cyclo[CH(O)CH2CHCHCHCH2CH2CH]* → cyclo[CH(O)CH2CHCHCHCHCH2CH]* + H* on Cu(111) by r²SCAN+rVV10//rev-vdW-DF2 (remark: the same calculation in rev-vdW-DF2 missed its lab check) => forward activation barrier from the adsorbed reactant 0.67 eV
few-layer WSe2 (N = 4) stacked as AbA–BaB–AcA–CaC, atomic planes listed from the bottom, A/B/C for anions and a/b/c for cations by optB86b-vdW (remark: not checked against measurements) => site-averaged electrostatic potential difference φ_2 − φ_1 (layers indexed bottom to top) 8.2 mV, site-averaged electrostatic potential difference φ_3 − φ_2 (layers indexed bottom to top) -49.1 mV, site-averaged electrostatic potential difference φ_4 − φ_3 (layers indexed bottom to top) -9.7 mV
Ruddlesden-Popper Ca2ZrO4, stress-free, space group Pbca, the ideal Ruddlesden-Popper cell's axes a ≤ b by r²SCAN+rVV10 (remark: this method missed its lab check) => soft-mode frequency ωs in the a direction 104 1/cm, soft-mode wavenumber along b 104 1/cm, polar soft-mode frequency ωSM along c 199 1/cm, Δε_soft/ε_ion along a 0.12, fraction of the b-axis ionic permittivity due to the soft mode 0.12, soft-mode fraction of the ionic dielectric constant along c 0.27
organosilicate glass (SiCOH) with 25% of its bridges as Si-CH2-Si (Si32C16O48H32 model), one CO2 molecule, at one cell's bottleneck, in a ring of 9 Si, 1 C and 8 O atoms, centred 2.24 Å from the nearest atom of the undisturbed glass, closest contact O to H 2.08 Å, at the transition state by r²SCAN+rVV10 (remark: the glass is a bond-switching model; a lower path may be missing) => largest harmonic wavenumber of the guest species with the host immobilized 2440 1/cm, harmonic vibrational frequency of the guest's 2nd highest mode with the glass atoms frozen 1370 1/cm, rigid-host harmonic frequency ω of guest mode 3 (in descending order of frequency) 630 1/cm, 4th highest harmonic vibrational wavenumber of the guest in the rigid glass 600 1/cm, 5th highest harmonic vibrational wavenumber of the guest in the rigid glass 300 1/cm, 6th highest harmonic vibrational wavenumber of the guest in the rigid glass 190 1/cm
methylated amorphous SiO2 (a model of SiOCH), with 2.8 Si-CH3 and 1.4 OH per nm², reaction O-[C3H9Si]* + RuCpEt(CO)2 → O-Ru(C5H5)(CO)2* + [C3H9Si]Et (RuCpEt(CO)2 = dicarbonyl(cyclopentadienyl)(ethyl)ruthenium) at a full inhibitor layer of (dimethylamino)trimethylsilane (bound by SiMe3(NMe2) + H* → SiC3H9* + C2H7N; 0.7 per nm²), 1.45 nm² cell by HSE06-D3(BJ)//r²SCAN+rVV10 (remark: not checked against measurements; a spectator ligand has slipped on or left its metal; one patch of a glass that a learned potential made; the slab may have a lower form) => ΔEr for forming the adsorbed products from the non-interacting reactants 1.71 eV, overall reaction energy, separated reactants to separated products 2.53 eV
Si–Si bond breaking by NH3 attack on SiH(SiH3)2-SiH3 in water (cluster model for Si), reactants plus 3 explicit H2O, etchant conc. 1 M, direct non-adduct route by PBE0-D3(BJ)/SMD//B3LYP-D4 (remark: this method missed its lab check; the change with temperature is unreliable) => log10(k_Eyring/s⁻¹) per bond at 80 °C with 1 mol/L etchant -10.3
NH2⁻ formation from gaseous SnH(NH2) by electron-induced ion-pair dissociation, leaving SnH⁺ by r²SCAN-D4//ωB97X-D3(BJ) (remark: not checked against measurements) => thermodynamic threshold energy at 0 K 10.01 eV
HZO [Pc], complex of Si substituting for Hf and H in an interstitial position (Si(Hf)–H(i)), ordered alloy, ground-state structure in each charge state by r2SCAN (remark: not checked against measurements) => lowest principal elastic dipole moment at charge -1 and EF = Ev (positive sign: defect expands the lattice) 8.8 eV, intermediate principal value of the elastic dipole tensor (positive = expansive) for charge state -1, Fermi level at the VBM 9.2 eV, largest elastic dipole eigenvalue at charge -1, Fermi energy at the valence-band maximum (positive if the lattice expands) 13.1 eV
B-tantalum pentoxide, Sb substituting for Ta (Sb(Ta)) by HSE06 => E_ZPL (electron capture, initial charge +1) 4.13 eV, structural relaxation energy after a defect of charge +1 captures an electron 1.51 eV, mean phonon energy Eph for capture of an electron by the +1 charge state 51 meV, lower bound on the Huang–Rhys factor S for electron capture in charge state +1 29.3, classical energy barrier to non-radiative electron capture by the defect in charge state +1 1.13 eV, PL band maximum ħω_max for radiative capture of a CBM electron in charge state +1 2.62 eV
Hf0.5Zr0.5O2:Ca (9.38 cat%) in the monoclinic P21/c phase with compensating V_O on 4.69% of sites, fully relaxed, single Zr15Hf14Ca3O61 SQS by r2SCAN (remark: not checked against measurements) => pseudocubic short-axis length 5.174 angstrom, intermediate-length cell edge in the pseudocubic setting 5.195 angstrom, length of the longest pseudocubic cell edge 5.331 angstrom
zinc oxide, P substituting for O (P(O)), uncharged, 1 unpaired spin per defect, 1×10^20 defects per cm³, mean over directions by r²SCAN + T-matrix and Boltzmann transport (remark: this method missed its lab check; leaves out scattering by the defect's spin or reorientation; the change in the bonds probably reaches beyond the atoms calculated) => lattice thermal conductivity κL at 200 K 40.1 W m⁻¹ K⁻¹, lattice thermal conductivity κL at 400 K 22.1 W m⁻¹ K⁻¹, lattice thermal conductivity κL at 600 K 14.9 W m⁻¹ K⁻¹
Cu2O(100) with 5.6 bridging OH per nm² (a model of copper's native oxide), reaction O-H* + Ru(tmm)(CO)3 → O-Ru(CO)3(tmm·H)* (Ru(tmm)(CO)3 = tricarbonyl(trimethylenemethane)ruthenium) at a full inhibitor layer of butylphosphonic acid (bound by BuPO3H2 + OH* → PC4H10O3* + H2O; 5.6 per nm²), less one molecule per cell,, 1.43 nm² cell by optB88-vdW//r²SCAN+rVV10 (remark: not checked against measurements; from a constrained structure, not a true saddle; the reference layer relaxed to a lower form) => ETS relative to the separated reactants 4.59 eV, reaction barrier from the adsorbed state 5.41 eV, ΔETS, inhibited minus uninhibited surface, each at its best site 4.42 eV
gaseous SiClBrI⁺, cation of: bromochloroiodosilyl radical by ωB97M-V//ωB97X-D3(BJ) => ground-state multiplicity 1
the gas-phase ligand exchange TaCl5 + SiH2I2 → TaCl4I + SiH2ClI by transition-state theory with Eckart tunneling on PBE0-D3(BJ)//ωB97X-D3(BJ) (remark: not checked against measurements) => log₁₀[k∞(100 °C)/(cm³ molec⁻¹ s⁻¹)] -23.9, log₁₀[k∞(200 °C)/(cm³ molec⁻¹ s⁻¹)] -22.1, log₁₀[k∞(300 °C)/(cm³ molec⁻¹ s⁻¹)] -20.9, log₁₀[k∞(400 °C)/(cm³ molec⁻¹ s⁻¹)] -20.1
surface reaction cyclo[CH(SiI)CHCHCHCH](ads) → Cp(ads) + SiI(ads) on Si-terminated TiSi(210) (b < c < a setting) by rev-vdW-DF2 (remark: this method missed its lab check; the saddle has no imaginary mode on a rigid slab; the saddle is mainly another motion than the bond's breaking) => forward activation barrier from the adsorbed reactant 0.32 eV
gas-phase electron–MoFCl4 collision process yielding the MoCl4⁺ fragment ion, a neutral F atom and 2 free electrons by CCSD(T)//ωB97X-D3(BJ) (remark: not checked against measurements; some of this molecule's thresholds have a large triples correction) => thermodynamic threshold energy at 0 K 12.12 eV